First-principles data

r2SCAN gives a substitutional silver atom (Ag_Au) in Au (space group Fm-3m) (remark: the same calculation in PBEsol missed its lab check) an Ω_rel of -0.3 Å3, a strain derivative of the formation energy under tensile biaxial strain in the (111) plane of 2 meV/% and a ∂E_form/∂ε for [100] uniaxial loading with free lateral relaxation, tensile strain positive of 0 meV/%.
rev-vdW-DF2 gives S substituting for one Nb atom at a depth of 2.2 Å in Nb(110) (remark: this method missed its lab check on pure metals; a whole plane shifted sideways, so it may depend on the slab's size) an incorporation energy of S in place of Nb (vs. gaseous H2S less H2 for S, crystalline Nb for the removed atom) of -0.52 eV and an energy of the impurity at this site relative to the same kind of site 4.6 Å deep (negative means more stable here) of 0.14 eV.
r2SCAN+rVV10//rev-vdW-DF2 predicts that *CHCHC(CHC)CHC + *O → *CCHC(CHC)CHC + *OH on Ni(111) (remark: not checked against measurements) has a reaction energy with each species adsorbed separately of 0.15 eV.
optB88-vdW//rev-vdW-DF2 gives the decomposition step of surface-bound cyclic C(CH2CH3)CH2CH2CH2CH to cyclic C(CH2CH3)CH2CH2CHCH plus adsorbed H on Rh(211) (remark: not checked against measurements) a reaction energy with each species adsorbed separately of -0.27 eV.
scalar-relativistic r2SCAN predicts that an isolated pair of neutral Al and Cu atoms (lowest electronic state found) has a highest occupied molecular orbital (HOMO) energy at r = 1.8 Å of -4.44 eV and a highest occupied molecular orbital (HOMO) energy at r = 2 Å of -4.53 eV.
r2SCAN gives an In atom (bonded to 5 O; 3.86 Å from the defect) at an O vacancy (charge 0; the missing O was bonded to 1 In, 1 Ga and 1 Zn; nearest metals In at 1.6 Å, Ga at 1.7 Å, Zn at 2.2 Å, Zn at 3.0 Å and Ga at 3.6 Å) in amorphous InGaZnO4 (remark: not checked against measurements; a learned potential made the glass; with the core hole its sign may differ) an In 1s binding energy shift in the initial-state approximation, relative to the In mean in the pristine film of -0.05 eV and an In 1s binding energy shift without final-state effects, relative to the same atom in the absence of the defect of -0.01 eV.
ωB97M-V/SMD//B3LYP-D4 predicts that the intermediate in the aqueous cleavage of the Si-O bond of Si(OSiH3)2(SiH3)-OSiH3 (a cluster model of silicon's native oxide) by HF (3 further explicit waters, etchant at 1 mol/L, associative path; at this point: adduct) has a Si-O WBO (bond to leaving group) of 0.46, an IAO-derived charge of the silicon center of 1.53 e, an IAO partial charge of the leaving oxygen atom of -0.97 e and a Wiberg bond index of the newly formed Si–F bond of 0.45.
r2SCAN-D4//ωB97X-D3(BJ) predicts that the gas-phase dissociative ionization e⁻ + CrO2Me2 → Cr(O)Me2 + O⁺ + 2 e⁻ (remark: not checked against measurements; the double hybrid and the other functionals disagree) has a 0 K thermochemical threshold energy of 19.37 eV.